Within r2SCAN+rVV10, the etch step (*C)3SiH + F2(g) → (*C)2SiHF + *CF (F2 breaking the Si-C back bond) on 4H-SiC(0001), with one H on each top Si atom (0.98 nm² cell) (remark: on the hexagonally stacked one of this polytype's two terraces) is found to have a highest occupied level of the slab (before the step, relative to vacuum) of -6.14 eV and a lowest unoccupied level of the slab (before the step, relative to vacuum) of -3.29 eV.